ZrAuGe2 in P4/mmm | GGA-PBEsol (remark: without LO-TO splitting) | highest optical phonon frequency at Γ 214 cm⁻¹
Al3BN2P2 in P-4m2, #115 | rev-vdW-DF2 | cell volume per atom 13 Å³/atom